Calculated properties

hybrid DFT (HSE06) predicts that interstitial H near the a-Al2O3/a-In3GaZn2O8 interface (distance to interface 2 = 0.2 Å, in a-Al2O3, CN(O) = 1 at q = +1, CN(Ga) = 1 at q = -1) (remark: one site in one model; one charge is only metastable; the H stays a proton, with its electrons on the stack's own atoms; this method missed its lab check) has a +1/0 CTL referenced to the VBM of amorphous In3GaZn2O8 of 4.82 eV, an Ec − E(+1/0), amorphous In3GaZn2O8 of -2.56 eV, a +1/0 CTL referenced to the VBM of amorphous Al2O3 of 5.32 eV and an Ec − E(+1/0), amorphous Al2O3 of 0.12 eV.

DFT (r2SCAN) predicts that an O vacancy near the interface of amorphous HfO2 on amorphous In3GaZn2O8 (2.8 Å into the amorphous In3GaZn2O8 from interface 2, at a site bonded to 3 In + 1 Zn) (remark: one site in one model; one charge is only metastable; the glass itself may hold the carrier; the same calculation in HSE06 missed its lab check) has a +1/0 CTL referenced to the VBM of amorphous In3GaZn2O8 of 1.32 eV.